Computed values

FeB (space group I41/amd), (110) surface, 6.2 Å film by r²SCAN (remark: doubtful: it includes the strain energy of another functional's geometry) → γ_surf 2.13 J/m2
KSScTe(112̄0) surface (space group R3m), 4.1 Å slab by GGA-PBE → γ_surf 0.22 J/m2
CSi₂(100) surface (space group Imm2), 6.4 Å slab by non-SCC DFTB (tight binding) → γ_surf 1.61 J/m2
Ta2NbC3 (space group I4/mmm), (001) surface, 20.2 Å film by PET-MAD-S 1.6 (machine-learned potential) → γ_surf 1.39 J/m2
ordered Cd₀.₅Zn₀.₅O(112̄0) surface (space group R3m), 6.9 Å slab by GGA-PBE → γ_surf 0.62 J/m2
B2 CoFe(110) surface, 7.9 Å slab by vdW-DF → γ_surf 2.36 J/m2
Cu3Au-type Cu₃Pd(111) surface, 10.6 Å slab by MEAM (force field) → γ_surf 1.29 J/m2
ordered Sc₀.₅Ga₀.₅N(112̄0) surface (space group P3m1), 8.5 Å slab by PET-OMat-S (machine-learned potential) → γ_surf 1.31 J/m2
B20 nickel monosilicide(001) surface, 8.9 Å slab by PET-OMat-S (machine-learned potential) → γ_surf 0.85 J/m2
AlGaInP₃(112̄0) surface (space group P3m1), 8.0 Å slab by MACE-MPA-0 (machine-learned potential) → γ_surf 0.64 J/m2
C₃Ta₂Zr(101̄0) surface (space group P3̄m1), 11.0 Å slab by SCAN (remark: doubtful: it includes the strain energy of another functional's geometry) → γ_surf 3.73 J/m2
SrZn2Sb2 (space group P-3m1), (11-20) surface, 4.5 Å film by GGA-PBEsol → γ_surf 0.47 J/m2
orthorhombic tridymite (silica) (space group C222₁), (110) facet, 4.4 Å slab by MACE-MPA-0+D3(BJ) (machine-learned potential) → γ_surf 0.69 J/m2 [lab value: SiO2 (phase not stated): mean surface energy 0.2577 J/m² (powder, filler surface in air, sum of dispersion and polar components, gravimetric wetting measurement)]
zircon-type hafnium silicate(110) surface, 4.6 Å slab by PET-OMat-S (machine-learned potential) → γ_surf 1.21 J/m2
AlAsCa(112̄0) surface (space group P3m1), 4.0 Å slab by GGA-PBEsol → γ_surf 0.78 J/m2
AuCuSn(001) surface (space group I4/mmm), 19.4 Å slab by LDA (remark: doubtful: it includes the strain energy of another functional's geometry) → γ_surf 1.01 J/m2